First-principles data

## BePbAs2 in R3m
DFT-PBEsol results
volume: 23.1 Å³/atom